Calculated properties

Calculations on La6OsCl10 (P-1) with r2SCAN+rVV10 yield an average Bader volume per La atom of 23.3 Å3, an average Bader volume per Os atom of 36.4 Å3 and an average Bader volume per Cl atom of 31.8 Å3.
With DFT-r2SCAN, we obtain for F7In2Na (Cmmm) an average Bader volume per Na atom of 11.2 Å3, an average Bader volume per In atom of 10.5 Å3 and an average Bader volume per F atom of 15.6 Å3.
Calculations on AgCl4Y (P2/m) with r2SCAN+rVV10 yield an average Bader volume per Ag atom of 19.8 Å3, an average Bader volume per Y atom of 13.9 Å3 and an average Bader volume per Cl atom of 30.8 Å3.
Calculations on As2Pd (C2/c) with DFT-r2SCAN yield an average Bader volume per Pd atom of 19.7 Å3 and an average Bader volume per As atom of 20.0 Å3.